TiSTe (P-3m1, #164), -4.5% biaxial strain in the (0001) plane, other dimensions held / TM / mean density of states in a window of roughly ±0.2 eV centred on EF: 0.502 states/eV per atom
ordered Zr0.5Ti0.5MoN (Pm, #6) / HISS / mean density of states in a window of roughly ±0.2 eV centred on EF: 0.428 states/eV per atom
TiIrCo2 (P4/mmm, #123) / r²SCAN / mean density of states in a window of roughly ±0.2 eV centred on EF: 0.919 states/eV per atom / Fermi velocity averaged over the Fermi surface: 3.291 10⁵ m/s / ħω_p (directional average): 5.049 eV / ħω_p,ab: 4.770 eV / c-axis unscreened plasma energy: 5.566 eV / product of resistivity and electron mean free path, averaged over directions: 7.801 10⁻¹⁶ Ω m²
VW2 (I4/mmm), +3% shear strain between [001] and [110] / r2SCAN+SOC / mean density of states in a window of roughly ±0.2 eV centred on EF: 0.450 states/eV per atom / Fermi velocity averaged over the Fermi surface: 6.520 10⁵ m/s / energy relative to the unstrained structure: 3.740 meV per atom / shear stress τ: 2.756 GPa
CoSn2 (cobalt distannide) (Fm-3m, #225), -1% biaxial strain in the (001) plane / WC / mean density of states in a window of roughly ±0.2 eV centred on EF: 0.564 states/eV per atom / Fermi velocity averaged over the Fermi surface: 5.708 10⁵ m/s / energy relative to the unstrained structure: 2.273 meV per atom / avg. in-plane stress (+ = tension): -1.973 GPa
ZrNbC2 (R3m, #160) / HSE12s+SOC / mean density of states in a window of roughly ±0.2 eV centred on EF: 0.442 states/eV per atom / Fermi velocity averaged over the Fermi surface: 3.557 10⁵ m/s
CaZn3Al (I4mm, #107) / LDA / mean density of states in a window of roughly ±0.2 eV centred on EF: 0.428 states/eV per atom
B20 PtAl, +1.5% shear strain between [110] and [001] / GGA-PBEsol / mean density of states in a window of roughly ±0.2 eV centred on EF: 0.202 states/eV per atom / energy relative to the unstrained structure: 0.799 meV per atom / shear stress τ: 1.178 GPa
Mg2Rh4GaSi (P4/mmm, #123) / optB88-vdW / mean density of states in a window of roughly ±0.2 eV centred on EF: 0.197 states/eV per atom
Ni2CuZn4 (I4/mmm, #139) / r2SCAN+rVV10 / mean density of states in a window of roughly ±0.2 eV centred on EF: 0.313 states/eV per atom
ZrNi2Si2 (I4/mmm), +1.5% uniaxial strain along [001], other dimensions held / r²SCAN / mean density of states in a window of roughly ±0.2 eV centred on EF: 0.578 states/eV per atom / ħω_p (directional average): 5.231 eV / ħω_p,ab: 4.521 eV / c-axis unscreened plasma energy: 6.419 eV / product of resistivity and electron mean free path, averaged over directions: 9.845 10⁻¹⁶ Ω m² / ρλ figure of merit for basal-plane transport: 12.07 10⁻¹⁶ Ω m²
V2CuRuNi2Ga2 (C222, #21) / HISS (remark: doubtful: it relaxed to a cell whose proportions differ from the given one's by over 8%) / mean density of states in a window of roughly ±0.2 eV centred on EF: 0.386 states/eV per atom
CaRhP (P63/mmc, #194), on the lattice of CaAuP / r²SCAN / mean density of states in a window of roughly ±0.2 eV centred on EF: 0.777 states/eV per atom / largest single-site spin moment (m_max): 0.000 μB
Ba2SrNa (P4mm) / LDA / mean density of states in a window of roughly ±0.2 eV centred on EF: 1.392 states/eV per atom / Fermi velocity averaged over the Fermi surface: 2.256 10⁵ m/s
NbRu (Cmcm, #63) / LDA / mean density of states in a window of roughly ±0.2 eV centred on EF: 0.767 states/eV per atom / Fermi velocity averaged over the Fermi surface: 4.027 10⁵ m/s
YCuSn (P63mc, #186) / r²SCAN / mean density of states in a window of roughly ±0.2 eV centred on EF: 0.133 states/eV per atom
ZrTa2Mo (P4/mmm, #123) / LAK / mean density of states in a window of roughly ±0.2 eV centred on EF: 1.202 states/eV per atom / Fermi velocity averaged over the Fermi surface: 3.629 10⁵ m/s
Co2Pt2IrAl (P4mm, #99) / LDA / mean density of states in a window of roughly ±0.2 eV centred on EF: 1.170 states/eV per atom / degree of spin polarisation around EF: -44.83 % / largest single-site spin moment (m_max): 1.843 μB
ZrPt2S2Te4 (P3m1, #156) / r2SCAN+rVV10 / mean density of states in a window of roughly ±0.2 eV centred on EF: 0.384 states/eV per atom
GaAl2Sb3 (Immm) / r²SCAN / mean density of states in a window of roughly ±0.2 eV centred on EF: 0.324 states/eV per atom
Mo2PdSi3 (Amm2, #38), on the lattice of Mo2GeSi3 / HSE / mean density of states in a window of roughly ±0.2 eV centred on EF: 0.490 states/eV per atom
WPt (Pmma, #51), on the lattice of VPt / HSE (remark: doubtful: the average over energy may be far from the value at the Fermi level itself, and can even change the other way) / mean density of states in a window of roughly ±0.2 eV centred on EF: 0.367 states/eV per atom
CaRu2GeAs (I4mm, #107) / optB88-vdW / mean density of states in a window of roughly ±0.2 eV centred on EF: 0.573 states/eV per atom / Hill-averaged shear modulus GH: 51.43 GPa / aggregate Young's modulus Y (VRH): 132.5 GPa / C11: 188.4 GPa / C12: 80.51 GPa / C13: 68.01 GPa
TiSi2Se6 (P-31m) / vdW-DF2 / mean density of states in a window of roughly ±0.2 eV centred on EF: 0.468 states/eV per atom / Hill-averaged shear modulus GH: 28.64 GPa / aggregate Young's modulus Y (VRH): 74.20 GPa / C11: 99.22 GPa / C12: 36.31 GPa / C13: 44.94 GPa
Nb2VRh (Ama2, #40) / r²SCAN / mean density of states in a window of roughly ±0.2 eV centred on EF: 0.728 states/eV per atom
Bi2Te5 (C2/m, #12) / HSE06+D3(BJ) / mean density of states in a window of roughly ±0.2 eV centred on EF: 0.060 states/eV per atom
Ta5Mo (P4/mmm) / HSE / mean density of states in a window of roughly ±0.2 eV centred on EF: 0.924 states/eV per atom
ScIn3 (I4/mmm, #139) / mBEEF / mean density of states in a window of roughly ±0.2 eV centred on EF: 0.520 states/eV per atom / Fermi velocity averaged over the Fermi surface: 7.335 10⁵ m/s
Co2PdPt5 (I4/mmm, #139) / r2SCAN+rVV10 / mean density of states in a window of roughly ±0.2 eV centred on EF: 0.773 states/eV per atom / degree of spin polarisation around EF: -19.81 % / largest single-site spin moment (m_max): 2.267 μB
Cd4Zn2Al (I4/mmm, #139), on the lattice of Au4Zn2Al / HSE / mean density of states in a window of roughly ±0.2 eV centred on EF: 0.296 states/eV per atom
PtLi2Cu4 (I4/mmm, #139), on the lattice of PtAu2Cu4 / vdW-DF-cx / mean density of states in a window of roughly ±0.2 eV centred on EF: 0.308 states/eV per atom
LaNi2Ga2 (I4/mmm) / LDA / mean density of states in a window of roughly ±0.2 eV centred on EF: 0.806 states/eV per atom